Simulation summary

CaIn₂PbI₆ in R3 by DD-r2SCANH → computed energy gap 3.85 eV
ordered CdS₀.₇₅Se₀.₂₅ in P4̄m2 by DFT-PBEsol → computed energy gap 0.82 eV
CdMgZnSSe₂ in Cc, -1.5% uniaxial strain parallel to [010] by DFT-HSE06 → computed energy gap 2.69 eV
IrRhPt₁₀ in I4/mmm by DFT-PBEsol → computed energy gap 0.00 eV
ordered Al₀.₈Ga₀.₂N in Immm, biaxial ε_∥ = -1.2%, (001) plane by DFT-HSE06 → computed energy gap 4.63 eV
CdS in R3m by r2SCAN+D3(BJ)-ATM → computed energy gap 1.63 eV; vs observed: CdS (β): band gap = 2.5 eV (single crystal)
SrAlAuS3 in Cmcm by DFT-HSE06 → computed energy gap 2.29 eV
Cu₃BiS₄ in P4̄3m by DFT-HSE06 → computed energy gap 0.00 eV
Ge2MgSe2Te in Immm by DFT (LDA) → computed energy gap 0.00 eV
ordered AlP₀.₂₅As₀.₇₅ in Pmm2, -4.5% uniaxial strain parallel to [001] by SOGGA11-X → computed energy gap 3.47 eV
silver zinc phosphate in I4̄, +1.6% biaxial strain in (001), no Poisson relaxation by MS0 → computed energy gap 2.22 eV
K3RbF8 in Immm by DFT-HSE06 → computed energy gap 0.00 eV